First-principles data

Crystal, System, Method, Remark, Result
H/Ge(100)-(2×1) with H-Ge-Ge-H dimers, "etch step (*Ge)2(*GeH)GeBr + H2O(g) → (*Ge)2GeBr(OH) + *GeH2 (H2O breaking the Ge-Ge dimer bond), 1.28 nm² cell", r2SCAN+rVV10, so low a frequency is only rough, lower bound on the wavenumber of the unstable (imaginary) mode at the TS 130 cm^-1
"otherwise clean Si(001)-2×1, with its top layer of Ge", "reaction BCl* → B* + Cl* (decomposition of an adsorbed fragment; the group's Cl moves to a surface Ge atom that is two bonds from its site) bridging the two atoms of one dimer (Ge and Ge), 2.36 nm² cell", r2SCAN+rVV10, the reference surface isn't in its lowest form; so low a frequency is only rough, lower bound on the magnitude of the unstable-mode frequency at the transition state 159 cm^-1